DFT results

MoRhSi in Pnma; r2SCAN meta-GGA; bulk modulus 249 GPa
KCuThS3 in Cmcm; r²SCAN+rVV10; bulk modulus 38 GPa